Simulation summary

At the OFR2 level, Ga2Te2Se in Cc (remark: doubtful: it includes the strain energy of another functional's geometry) shows an energy of mixing from Ga2Se3 and Ga2Te3 in the Cc structure of 1.886 meV/atom.